Simulation summary

At the r²SCAN level, β-BaAlF5 shows an elastic shear modulus of 24 GPa and a modulus of elasticity of 61 GPa. According to r2SCAN+rVV10, Zr6VBr11 (P-1) has an elastic shear modulus of 15 GPa and a modulus of elasticity of 36 GPa.